Computed values

CCSD(T)//ωB97X-D3(BJ) run on process YF(g) + e⁻ → Y⁺(g) + F(g) + 2e⁻ (remark: not checked against measurements; a ground state's spin is unsure) finished: thermochemical onset at 0 K = 13.11 eV
LDA on r2SCAN+rVV10 geometries run on wurtzite Al0.67Sc0.33N(0001) film sandwiched between Ru-terminated RuAl(001) electrodes under short-circuit conditions, monodomain layer 8 cation planes thick, lower-fraction cation ordered into zigzag chains, abrupt junctions, RuAl (CsCl prototype) strained to be commensurate with the layer (remark: the same calculation in HSE06 missed its lab check; the electrode is strained by up to 5.5%) finished: n-type Schottky barrier with polarisation pointing away from the interface = 1.11 eV, n-type SBH (polarization into the interface) = 0.55 eV, hole injection barrier at the electrode from which the polarization points away = 1.50 eV, φBp at the interface where P points from the film into the electrode = 2.07 eV
r2SCAN+rVV10//rev-vdW-DF2 run on PF3 on Ni/Si-terminated NiSi(111) in the presence of preadsorbed silicon (13.0 × 10¹⁴ atoms/cm²), surface cell area 1.54 nm² (remark: the same calculation in rev-vdW-DF2 missed its lab check on clean surfaces; the search may have missed a lower arrangement of the layer; the clean surface's cell may differ in width) finished: adsorption energy relative to that on the clean surface (positive = destabilized) = 0.71 eV
r2SCAN+rVV10 run on 3-atom tungsten cluster adsorbed on the (2×1)-reconstructed Si(100) surface passivated by one OH and one H per dimer, with all OH aligned on one side of the row, lowest-energy motif found, surface reactions not excluded (remark: this method missed its lab check; an atom lies within the surface; includes the cost of raising sunken adatoms to the surface; it reacts with the surface, and a lower structure may well be missing) finished: energy gain per atom on clustering of isolated adatoms (positive if clustering is favorable) = 1.18 eV
r2SCAN on r2SCAN+rVV10 geometries run on freestanding 6-cation-layer (100) slab cleaved from bulk C2/m β-Ga2O3, orientation referred to a 12.2 Å × 3.0 Å × 5.8 Å cell, 2×1 periodic cell, after adsorption of 2 HF per 35 Å² on each face (remark: not checked against measurements; sensitive to the arrangement of H) finished: magnitude of the vacuum-level step across the film = 0.01 eV
transition-state theory on r2SCAN+rVV10 run on AlN(0001), with NH2 on three in four of the top Al atoms and NH3 on the rest, carrying the product of N-H* + Mo(NtBu)2(NMe2)2 → N-Mo(NtBu)2(NMe2)* + HNMe2, reaction Mo(NtBu)2(NMe2)* + H2 → MoH(NtBu)(NHtBu)(NMe2)*, 1.00 nm² cell, gas at 10 Pa (remark: not checked against measurements; the polar slab has an unscreened field; the precursor's own reaction is doubtful; the product can fall back, so it assumes a further step that takes 1 s; with estimated vibrations) finished: log10 of the site-normalised net rate (s⁻¹) at 150 °C, parallel reactions not considered = -19.6, log10 of the site-normalised net rate (s⁻¹) at 250 °C, parallel reactions not considered = -18.1, log10 of the site-normalised net rate (s⁻¹) at 350 °C, parallel reactions not considered = -17.1, log10 of the site-normalised net rate (s⁻¹) at 450 °C, parallel reactions not considered = -16.3
B3LYP-D4/C-PCM run on Si–O bond hydrolysis of Si(OCH2CH3)3-OCH2CH3 in water, in neat water with 3 additional explicit waters, associative route (remark: this method missed its lab check) finished: Gibbs free energy at 25 °C of the upper point relative to the lower point (points taken from the ωB97M-V barrier) = 110.9 kJ/mol
r2SCAN + defect scattering theory run on niobium trialuminide (Al3Nb) [I4/mmm, tetragonal], W_Al center, Al 4d site, D0_22 structure (remark: not checked against measurements; only the initial slope, as a whole at.% may add far less; may not be converged with the cell's size; spin-orbit coupling would change it) finished: Tr(Δρ0)/(3c) (c → 0) = 201 μΩ cm per at.%, specific residual resistivity along the a axis (dilute limit) = 203 μΩ cm per at.%, residual resistivity increase per at.% of defects along [001], dilute limit = 198 μΩ cm per at.%
r2SCAN+rVV10 run on H at the Ru(0001)/bilayer graphene coincidence interface, most stable interstitial site, one solute atom per 0.82 nm², matched at 13:16 surface cells, rotated by 13.9°, graphene strained by -1% and -1% (remark: not checked against measurements; an idealized interface, with no sites tried inside the graphene) finished: impurity segregation energy, bulk Ru interstitial site as zero (negative = exothermic segregation) = -0.49 eV
r2SCAN with HSE06 band edges run on gallium nitride (GaN), Na_Ga center, μi = μi(pure element) for every species (remark: not checked against measurements) finished: energy of defect formation with the Fermi level at the gap centre = 4.39 eV, ground-state defect charge for EF − EV = Eg/2 = -2 e
r2SCAN+rVV10 run on isolated slab with 5 metal-atom layers built from bulk P21/c ZrO2 in the (-111) orientation, clean surface, 1×2 supercell (remark: not checked against measurements; the k-mesh can miss a band edge) finished: mean IE of the two faces = 6.84 eV, mean electron affinity of the two faces = 2.92 eV, calculated band gap (counting any surface states) = 3.92 eV
HSE06 on r2SCAN geometries run on In-Ga-Zn oxide (amorphous, 1:1:2 metal atomic ratio), H atom (neighbours Zn at 1.67 Å (which has 3 O), Zn at 1.72 Å (3 O), In at 2.36 Å (5 O); nearest O at 2.71 and 2.72 Å) at an O vacancy holding one H (charge +1; as H on metal; the missing O was bonded to 1 In, 1 Ga and 2 Zn; nearest metals Zn at 1.9 Å, Zn at 1.9 Å, In at 2.3 Å, Ga at 2.9 Å and Ga at 3.6 Å) (remark: such values missed their lab check, which had only other elements; a learned potential made the glass) finished: nuclear quadrupole coupling constant C_Q of ²H = 0.053 MHz, quadrupolar asymmetry = 0.76
ωB97M-V/C-PCM//B3LYP-D4 run on HF2⁻ attack on a Si(OH)2F-OSi(OH)3 cluster representing SiO2 with Si–O bond rupture in aqueous medium, 3 additional explicit water molecules, 1 M etchant, associative mechanism (remark: this method missed its lab check; the change with temperature is unreliable) finished: log₁₀(k_TST/s⁻¹) per bond (80 °C, [etchant] = 1 M) = 6.7
rev-vdW-DF2 run on reaction Ru(EtCp)2* → Ru(cyclo[C(CHCH3)CHCHCHCH])(EtCp)* + H* on Ru(0001) precovered with 3.8 NH per nm², surface cell area 1.59 nm² (remark: this method missed its lab check on clean surfaces' barriers) finished: Ea from the adsorbed reactant = 0.62 eV, transition-state destabilisation relative to the clean surface, both energies referenced to the gas (positive = less stable) = 0.71 eV
r2SCAN run on w-GaN:In with In at 50% of cation sites, zero stress, single Ga24In24N48 SQS, lowest-energy unconstrained switching path found, 48 f.u. reversed (remark: not checked against measurements) finished: polarisation switching barrier = 95.8 meV per formula unit
ωB97X-D3(BJ) run on transition state of the gas-phase oxidative addition Ir(EtCp)(CO) + H2 → IrH2(EtCp)(CO), reaction path with spin multiplicity 3 finished: magnitude of ν_imag = 539 cm-1, Hirshfeld charge of the first reactant fragment = -0.01 e, integrated spin density on the atoms of reactant 1 = 1.88
r2SCAN+rVV10 run on clean (-111)-oriented slab of monoclinic HfO2, etch step SF6(g) → 3 F (each on 1 Hf) + SF3 (near the surface, with no covalent bond to it), where the SF3 is held as a cation (SF6 breaking its S-F bond), 1.31 nm² surface cell (remark: not checked against measurements; the path was followed in a higher electronic state) finished: ΔE from the separated reactants to the product = -0.82 eV
r2SCAN+rVV10 run on (001)-oriented polar orthorhombic Hf0.5Zr0.5O2 film (space group Pca2_1) between two short-circuited CoAl(110) electrodes, 8 cation planes thick, ordered alloy, CsCl-type CoAl strained to fit the film, abrupt single-domain model, polarization counted from cubic fluorite, polarized from bottom to top, with one O moved from the film's outermost layer into the electrode at the bottom interface, one per 79 Å², neutral cell, planes counted from the interface that the polarization points away from (remark: not checked against measurements; the electrode is strained by up to 6.9%) finished: average cation Bader charge in cation layer 7 = 2.67 e, average cation Bader charge in cation layer 8 = 2.38 e
r2SCAN run on Mo [Im-3m], free-standing 2.23 nm thick (110) film, 10 atomic layers, 300 K, current along [1-1-1], by projection on atomic spheres finished: fraction of the ballistic conductance carried by layer 1 from the top = 15.6 %, fraction of the ballistic conductance carried by layer 2 from the top = 8.2 %, fraction of the ballistic conductance carried by layer 3 from the top = 8.9 %, fraction of the ballistic conductance carried by layer 4 from the top = 8.8 %, fraction of the ballistic conductance carried by layer 5 from the top = 8.5 %
r2SCAN+rVV10//rev-vdW-DF2 run on bond scission in SiCl2CH3* yielding SiClCH3* + Cl* on hexagonal MoSi2(10-11) terminated by Si atoms (remark: the same calculation in rev-vdW-DF2 missed its lab check) finished: Ea from the adsorbed reactant = 0.27 eV
rev-vdW-DF2 on r2SCAN+rVV10 geometries run on one Cr atom on free-standing monolayer 1T-ZrS2 with one S vacancy in the upper face (remark: the same calculation in r2SCAN+rVV10 missed its lab check) finished: adsorption energy at the most stable site, relative to the isolated atom (positive = bound) = 3.04 eV, transition-state energy for penetration relative to the free atom = -0.51 eV, energy relative to an adatom on the pristine sheet at its deepest site = -0.03 eV, transition-state energy for passing through the sheet, relative to an adatom on the pristine sheet = 2.50 eV
HSE06 run on nitrogen vacancy near the interface of (1-100)-oriented GaN with SiO2, 0.5 Å deep in GaN, measured from interface 1 (remark: one site in one model; shallow levels aren't counted; the defect moves or rebonds away from this site; includes a wider rearrangement of the stack; the carrier is trapped on other atoms nearby) finished: thermodynamically stable charge state for EF at the GaN valence band maximum = 3 e, stable charge state at the CBM of GaN = -1 e
scalar-relativistic CCSD(T) run on boron–mercury neutral-atom pair in isolation, lowest-energy electronic solution found, vs. two non-interacting atoms (remark: not checked against measurements) finished: pair potential V(r) at r = 0.5 Å = 657.9 eV, pair potential V(r) at r = 0.6 Å = 380.8 eV, pair potential V(r) at r = 0.7 Å = 224.2 eV, pair potential V(r) at r = 0.8 Å = 133.8 eV, pair potential V(r) at r = 0.9 Å = 81.81 eV, pair potential V(r) at r = 1 Å = 51.29 eV
optB88-vdW//rev-vdW-DF2 run on the reaction SiH3CH3* → SiH2CH3* + H* on Si-terminated ZrSi2(021) (axes c < a < b) (remark: not checked against measurements) finished: ΔrE for separately adsorbed species = -1.25 eV